Simulation summary

| formula | system | functional | remark | result |
|---|---|---|---|---|
| loss of one H atom from adsorbed CH3CH(CH3)OH to the Ru(0001) surface, leaving CH3CH(CH2)OH* and H*, at a PF3 precoverage of 2.9 per nm² | 1.02 nm² cell | harmonic transition-state theory on rev-vdW-DF2 | this method missed its lab check on clean surfaces' barriers; any barrier to entering the layer is left out; may be too fast, as any rise to the separated fragments isn't counted | log10(sr) at 300 °C, with sr the reactive sticking coefficient without blocking by the layer -0.1 |
| reaction Ti(N(CH3)2)2Cl2* → Ti(N(CH3)2)Cl2* + N(CH3)2* on Si-terminated C54-TiSi2(111) precovered with 5.1 I per nm² | 1.36 nm² cell | harmonic transition-state theory on optB88-vdW//rev-vdW-DF2 | the same calculation in rev-vdW-DF2 missed its lab check on clean surfaces' barriers; the surface itself rearranges; any barrier to entering the layer is left out; only an estimate, as no saddle converged; may be too fast, as any rise to the separated fragments isn't counted | log10(sr) at 300 °C, with sr the reactive sticking coefficient without blocking by the layer -7.9 |
| (CH3)2NNH2* → CH3N(CH2)NH2* + H* on Ir(111) precovered with 7.8 Cl/nm² | 1.03 nm² cell | harmonic transition-state theory on optB88-vdW//rev-vdW-DF2 | the same calculation in rev-vdW-DF2 missed its lab check on clean surfaces' barriers; the search may have missed a lower arrangement of the layer; any barrier to entering the layer is left out; may be too fast, as any rise to the separated fragments isn't counted | log10(sr) at 300 °C, with sr the reactive sticking coefficient without blocking by the layer -2.1 |
| RhCl(CO)2* → Rh(CO)2* + Cl* on Rh(111) precovered with 11.9 Al/nm² | 1.01 nm² cell | harmonic transition-state theory on optB88-vdW//rev-vdW-DF2 | the same calculation in rev-vdW-DF2 missed its lab check on clean surfaces' barriers; the search may have missed a lower arrangement of the layer; may be too fast, as any rise to the separated fragments isn't counted | log10 of the reactive sticking probability at 300 °C 0.0 |
| CH3OH(ads) → CH3(ads) + OH(ads) on Mo(321) at an acac precoverage of 1.8 nm⁻² | 1.67 nm² cell, acac: acetylacetonate | harmonic transition-state theory on optB88-vdW//rev-vdW-DF2 | the same calculation in rev-vdW-DF2 missed its lab check on clean surfaces' barriers; the layer has a lower arrangement that the search missed; the program warned about an electronic state; any barrier to entering the layer is left out | log10(sr) at 300 °C, with sr the reactive sticking coefficient without blocking by the layer -0.1 |
| the reaction Co(tmeda)Cl2* → Co(CH3N(CH3)CH2CHN(CH3)CH3)Cl2* + H* on Si-terminated CoSi2(111) precovered with 6.1 I per nm² | 1.49 nm² cell, tmeda: tetramethylethylenediamine | harmonic transition-state theory on r²SCAN+rVV10//rev-vdW-DF2 | the same calculation in rev-vdW-DF2 missed its lab check on clean surfaces' barriers; the barrier may be too high, as the path starts above the reactants' lowest state; the layer rearranges into a higher form than its reference, and a lower one may exist; the search may have missed a lower arrangement of the layer; may be too fast, as any rise to the separated fragments isn't counted | log10(sr) at 300 °C, with sr the reactive sticking coefficient without blocking by the layer -24.2 |
| the reaction AlI3* → AlI2* + I* on Al/Ni-terminated NiAl(110) precovered with 3.2 CH2CHCH2 per nm² | 0.94 nm² cell | harmonic transition-state theory on RPBE//rev-vdW-DF2 | the surface itself rearranges; may be too fast, as any rise to the separated fragments isn't counted | log10(sr) at 300 °C, with sr the reactive sticking coefficient without blocking by the layer -12.2 |
| reaction ScCp2Cl* → Sc(cyclo[CCHCHCHCH])CpCl* + H* on Al/Sc-terminated Al3Sc(111) precovered with 6.9 Cl per nm² | 2.03 nm² cell | harmonic transition-state theory on r²SCAN+rVV10//rev-vdW-DF2 | the same calculation in rev-vdW-DF2 missed its lab check on clean surfaces' barriers; any barrier to entering the layer is left out; may be too fast, as any rise to the separated fragments isn't counted | log10(sr) at 300 °C, with sr the reactive sticking coefficient without blocking by the layer -4.0 |
| decomposition of SiH3CH3* to SiH2CH3* + H* over silicon-terminated tetragonal WSi2(112) with preadsorbed fluorine (16.9 atoms/nm²) | 1.24 nm² cell | harmonic transition-state theory on RPBE//rev-vdW-DF2 | the layer has a lower arrangement that the search missed; the surface itself rearranges; counts from the reactant's rearranged layer; the top may be too high, as its layer is in a higher form than the reactant's; may include a further rebuilding of the surface | log10(sr) at 300 °C, with sr the reactive sticking coefficient without blocking by the layer -26.6 |
| dissociation of adsorbed Al(C2H5)3 into adsorbed Al(C2H5)2 and C2H5 on mixed Al/Co-terminated CoAl(110) precovered with 14.3 aluminum atoms per nm² | 0.91 nm² cell | harmonic transition-state theory on r²SCAN+rVV10//rev-vdW-DF2 | the same calculation in rev-vdW-DF2 missed its lab check on clean surfaces' barriers; the saddle has no imaginary mode on a rigid slab; the slab's lower magnetic state isn't used; may be too fast, as any rise to the separated fragments isn't counted | log10 of the reactive sticking probability at 300 °C 0.0 |
| reaction SiH3N(CH3)2* → SiH2N(CH3)2* + H* on Ni-terminated δ-Ni2Si(100) (axes b < a < c) precovered with 2.9 CH2CHCH2 per nm² | 1.05 nm² cell | harmonic transition-state theory on optB88-vdW//rev-vdW-DF2 | the same calculation in rev-vdW-DF2 missed its lab check on clean surfaces' barriers; the layer rearranges into a higher form than its reference, and a lower one may exist; may be too fast, as any rise to the separated fragments isn't counted | log10(sr) at 300 °C, with sr the reactive sticking coefficient without blocking by the layer 0.0 |
| decomposition of Mo(PF3)6* to Mo(PF3)5* + PF3* on the Si-terminated (10-11) facet of hexagonal-phase MoSi2 | - | harmonic transition-state theory on RPBE//rev-vdW-DF2 | - | log10 of the reactive sticking probability at 300 °C -20.5 |
| SiH4* → SiH3* + H* step on NiSi(111) with Ni/Si termination and a dmap precoverage of 1.9 nm⁻² | 1.54 nm² cell, dmap: 1-dimethylamino-2-propoxide | harmonic transition-state theory on optB88-vdW//rev-vdW-DF2 | the same calculation in rev-vdW-DF2 missed its lab check on clean surfaces' barriers; the layer has a lower arrangement that the search missed | log10(sr) at 300 °C, with sr the reactive sticking coefficient without blocking by the layer -3.5 |
| reaction Co(iPr-amd)2* → Co(CH3CH(CH2)NC(CH3)NCH(CH3)CH3)(iPr-amd)* + H* on Co/Si-terminated CoSi(100) precovered with 10.2 H per nm² | 1.56 nm² cell, iPr-amd: N,N'-diisopropylacetamidinate | harmonic transition-state theory on rev-vdW-DF2 | this method missed its lab check on clean surfaces' barriers; may be too fast, as any rise to the separated fragments isn't counted | log10(sr) at 300 °C, with sr the reactive sticking coefficient without blocking by the layer 0.0 |
| decomposition of SiH3N(CH3)2* to SiH2N(CH3)2* + H* over silicon-terminated TaSi2(10-12) with preadsorbed iodine (6.5 atoms/nm²) | 1.53 nm² cell | harmonic transition-state theory on optB88-vdW//rev-vdW-DF2 | the same calculation in rev-vdW-DF2 missed its lab check on clean surfaces' barriers; the surface itself rearranges; the search may have missed a lower arrangement of the layer; may be too fast, as any rise to the separated fragments isn't counted | log10(sr) at 300 °C, with sr the reactive sticking coefficient without blocking by the layer -20.2 |
| the reaction SiH3N(CH3)2* → N(CH3)2* + SiH3* on Si-terminated IrSi(011) (axes b < a < c) precovered with 7.6 Cl per nm² | 1.57 nm² cell | harmonic transition-state theory on r²SCAN+rVV10//rev-vdW-DF2 | the same calculation in rev-vdW-DF2 missed its lab check on clean surfaces' barriers; the layer rearranges into a higher form than its reference, and a lower one may exist; may be too fast, as any rise to the separated fragments isn't counted | log10(sr) at 300 °C, with sr the reactive sticking coefficient without blocking by the layer -19.8 |
| reaction Ru(acac)2(CO)2* → Ru(acac)(CO)2* + acac* on Al-terminated RuAl(100) precovered with 22.3 Ru per nm² | 1.61 nm² cell, acac: acetylacetonate | harmonic transition-state theory on r²SCAN+rVV10//rev-vdW-DF2 | the same calculation in rev-vdW-DF2 missed its lab check on clean surfaces' barriers; the program warned about an electronic state; the search may have missed a lower arrangement of the layer; DFT didn't follow the whole path; may be too fast, as any rise to the separated fragments isn't counted | log10 of the reactive sticking probability at 300 °C 0.0 |
| elementary step SiF3N(CH3)2* + * → N(CH3)2* + SiF3* on Si-terminated Mo3Si(110) | - | harmonic transition-state theory on r²SCAN+rVV10//rev-vdW-DF2 | the same calculation in rev-vdW-DF2 missed its lab check on barriers; DFT didn't follow the whole path | log10 of the reactive sticking probability at 300 °C -2.9 |